{"compound": "O dangling bond backed by one Si near the interface of SiO₂ on Si₀.₇₅Ge₀.₂₅(110) with the in-plane lattice constant of Si", "system": "5.7 Å into the amorphous SiO2 from interface 1, total charge 0, reaction: O-H → bare O + H on a nearby anion", "method": "HISS", "remark": "one path at one site in one model; not checked against measurements", "forward barrier [eV]": 2.72, "reverse barrier [eV]": 0.14, "reaction energy (final less initial state) [eV]": 2.58}
{"compound": "H₂ on the Al/Co-terminated (110) surface of CoAl at an initial Cl coverage of 7.7 atoms nm⁻²", "system": "slab cell with a surface area of 0.91 nm²", "method": "RPBE//rev-vdW-DF2", "remark": "the same calculation in rev-vdW-DF2 missed its lab check on clean surfaces; it may split as it lands", "adsorption energy (negative if bound) [eV]": 0.03}
{"compound": "intermediate in the gas-phase protonolysis reaction PtF₅I + HI → PtF₄I₂ + HF", "system": "triplet, whose only reacting bonds are the old Pt-F and the new H-F", "method": "PBE0-D3(BJ)//ωB97X-D3(BJ)", "remark": "not checked against measurements; strong spin-orbit coupling is left out", "enthalpy at 298 K relative to the separated reactants [kJ/mol]": -179.2}
{"compound": "nonpolar orthorhombic Pbcn polymorph of Hf₀.₅Zr₀.₅O₂", "system": "coherent with the (101) plane of the polar phase at +3% biaxial strain, in its own most stable orientation, one SQS supercell (Hf₁₆Zr₁₆O₆₄)", "method": "HSE06 on r2SCAN+rVV10 geometries", "remark": "not checked against measurements", "calculated band gap [eV]": 6.32}
{"compound": "gas-phase protolysis of dicarbonyl(cyclopentadienyl)rhodium(I) with CH₃CH₂OH to Rh(CH₃CH₂O)(CO)₂ + CpH", "method": "ωB97M-V//ωB97X-D3(BJ)", "remark": "this method missed its lab check on activation energies; the saddle lies below the separated products", "activation enthalpy at 298 K (from separated reactants, singlet path) [kJ/mol]": 103.2}
{"compound": "CH₂CHCH₂ loss from Ir(CH₂CHCH₂)₃* to give Ir(CH₂CHCH₂)₂* and CH₂CHCH₂* on Ir(111) with a pre-existing adlayer of 3.1 CH₂CHCH₂ per nm²", "system": "slab cell with a surface area of 1.61 nm²", "method": "r2SCAN+rVV10//rev-vdW-DF2", "remark": "the same calculation in rev-vdW-DF2 missed its lab check on clean surfaces' barriers; any barrier to entering the layer is left out", "energy of the transition state relative to the gas-phase reactant [eV]": -0.65}
{"compound": "a Si dangling bond (backed by three Si) near the interface of HfO2 on Si(001)", "system": "0.7 Å into the Si from interface 2, the lower (001) face of Si against HfO2, total charge 0, reaction: Si-H + H′2 → Si-H′ + HH′", "method": "RPBE + transition-state theory with a kT/h prefactor", "remark": "one path at one site in one model; the same calculation in HSE06 missed its lab check", "log10 of the zero-point-corrected forward rate per second (at 125 °C)": -9.3, "log10 of the zero-point-corrected forward rate per second (at 400 °C)": 0.0, "log10 of the zero-point-corrected reverse rate per second (at 125 °C)": -2.9, "log10 of the zero-point-corrected reverse rate per second (at 400 °C)": 3.8}
{"compound": "vanadium nitride (VN)", "space_group": "No. 225", "system": "(110)[11̄0] shear loading, all other σ_ij = 0", "method": "RPBE", "remark": "not checked against measurements; in r2SCAN the structure is unstable, or nearly so, even before it's strained; earlier instabilities weren't tested", "engineering shear strain at the peak stress [%]": 21}